Computed values

* clean Al(111), surface Al atom (bonded to 3 Al, and to 3 F of the adsorbate; 1.2 Å above the adsorbate-free surface's top heavy atom) beside the adsorbed product of the step WF5* → WF4* + F* (earlier: WF6 dissociates at its bond to F), coverage 0.91 per nm²: r2SCAN+rVV10 (remark: not fully relaxed in its magnetic state; may be in another magnetic state; the product may have lower forms) Al-Al bond length (min) 2.76 Å, largest bonded Al–Al distance 2.91 Å, distance from Al to the nearest F atom of the adsorbate 1.79 Å, maximum bond length r_max(Al–F_ads) 1.82 Å